{"formula": "ilmenite-type lithium metaniobate", "case": "(0001) face, 18.9 Å film", "xc": "PBE+D2", "conduction band minimum below the vacuum level [eV]": 2.69, "lab value": "LiNbO3 (R3c): electron affinity 1.5 eV"}
{"formula": "Ge6SiC", "sg": "P3m1", "case": "B substituting for Ge (site 3 of 6), 1 in 24", "xc": "PBEsol", "substitution energy E_sub [eV]": 0.20}